Calculated properties

formula; symmetry; case; theory; remark; result
the gas-phase protolysis Ga(C2H5)2Cl + HCl → Ga(C2H5)Cl2 + C2H6; -; -; transition-state theory with Eckart tunneling on PBE0-D3(BJ)//ωB97X-D3(BJ); the same calculation in ωB97M-V missed its lab check on rates; "log10 rate constant (cm3 molecule-1 s-1, 100 °C, high-P limit) -16.2; log10 rate constant (cm3 molecule-1 s-1, 200 °C, high-P limit) -15.6; log10 rate constant (cm3 molecule-1 s-1, 300 °C, high-P limit) -15.2; log10 rate constant (cm3 molecule-1 s-1, 400 °C, high-P limit) -14.8"
alpha-quartz SiO2; P3221; Hf on Si's site next to a vacancy of Si, in its lowest form at each charge; hybrid DFT (HSE06); "depends on the cell's size; not checked against measurements"; "change in defect formation energy at -1.5% volumetric strain under hydrostatic deformation, charge state 0 5 meV; change in defect formation energy at +1.5% volumetric strain under hydrostatic deformation, charge state 0 -6 meV; formation energy at -2% (001) biaxial strain relative to the unstrained crystal, q = 0 103 meV; strain-induced shift in formation energy for the lowest-energy defect orientation, uniaxial stress along [100], -1% strain, q = 0 11 meV; strain-induced shift in formation energy for the lowest-energy defect orientation, uniaxial stress along [100], +1% strain, q = 0 -61 meV"